crystal, symmetry, case, theory, density of states within about 0.2 eV of the Fermi level [states/eV per atom], energy relative to the unstrained cell [meV/atom], "uniaxial stress, positive in tension [GPa]"
Zr2SSeTe2, "P3m1, trigonal", uniaxial [11-20] strain of +1%, r2SCAN+D3(BJ)-ATM, 0.107, 0.659, 0.831